First-principles data

orthorhombic VOClBr in Imm2, sheet, layer count 3; PBE+D3(BJ); average DOS within approximately ±0.2 eV of the Fermi level: 0.346 states/eV per atom; spin polarization around the Fermi energy: 99.96 %; maximum local spin moment: 1.077 μB